First-principles data

Formula; Space group; System; Functional; Calculated energy gap [eV]
Ni4AgPdSn8; No. 12; under biaxial strain of -1% in the (001) plane; HISS; 0.00
NbSnPtTe6; No. 146; under biaxial strain of +1% in the (0001) plane; HISS; 0.00